Formula  Space group  Case  Method  Remark  Result
RuCo2Al  -  (110) thin film, ~8 Å thick  DFT (PBEsol)  -  vacuum work function 4.98 eV
orthorhombic LuFeO3  -  (100) surface plane, d_slab = 8.3 Å  DFT (PBEsol)  doubtful: the reference from which the result counts may be unsound  surface energy σ 1.17 J/m²
LaMn6Sn4Ge2  P6/mmm  -  DFT (r2SCAN)  doubtful; without LO-TO splitting  highest Γ-point phonon frequency 248 cm-1
Ge5Si7  Pm  As-on-Ge substitution (site 1 of 5), 1/10 substitution  PET-OMAD-S (machine-learned potential)  -  energy of substitution 0.42 eV
Ti3Au5  P4/mmm  (110) surface plane, d_slab = 7.2 Å  HISS  -  DOS within ~0.2 eV of EF 0.255 states/eV per atom; spin polarization near the Fermi level -6.28 %; highest spin moment of any atom 1.535 μ_B
Ti4Tl3InSn4  Cm  -  PET-OMat-S (machine-learned potential)  -  Debye temperature derived from elastic moduli 180.6 K
TaW3S2Se6  P-6m2  Sb substituting for Se (site 1 of 3), 1 in 18  HSE06+D3(BJ)  -  energy of substitution 1.82 eV
Zr3Au2Zn4  -  (001) film, about 14 Å thick ({10-11} on the underlying hexagonal axes), with Mg for the outermost Zn  hybrid DFT (HSE06)  -  DOS within ~0.2 eV of EF 0.465 states/eV per atom
K2TlVSe4  I-42m  -  DFT (PBEsol)  without LO-TO splitting  highest Γ-point phonon frequency 372 cm-1
Ge3Si  Pmc21  (010) surface, 6.9 Å film, hydrogen-capped  rMS-RPBEl  -  ionisation energy 4.50 eV
BeAg2SnS4  I-42m  -  hybrid DFT (HSE06)  -  ΔEf -0.51 eV per atom
NbWMo4  Cmm2  (010) surface, 8.9 Å film  hybrid DFT (HSE06)  -  calculated energy gap 0.00 eV